DFT results

According to r2SCAN+rVV10, a surface Ru atom (bonded to 9 Ru, and to O and C of the adsorbate; 1.2 Å below the adsorbate-free surface's top heavy atom; one of 2 alike) beside reacted RuCpEt(CO)2 (split into C7H5O2Ru (on Ru) and C2H5 (on Ru)) on (2×2)-O_hcp/Ru(0001) at θ_O = 0.25 (coverage 0.99 per nm²) (remark: other products may be lower) has a shortest Ru–Ru bond length of 2.56 Å, a maximum bond distance r_max(Ru–Ru) of 2.75 Å, a Ru–O(ads) bond length of 2.16 Å and a Ru–C(ads) bond length of 2.24 Å.